Formula; Functional; Remark; 0 K thermochemical threshold energy [eV]
dissociative electron attachment to gas-phase AlH(NH2)2 producing AlH(NH2)⁻ and NH2; ωB97M-V//ωB97X-D3(BJ); not checked against measurements; 3.67
the gas-phase dissociative electron attachment e⁻ + AsOBr → AsBr⁻ + O; B2GP-PLYP-D3(BJ)//ωB97X-D3(BJ); not checked against measurements; 3.82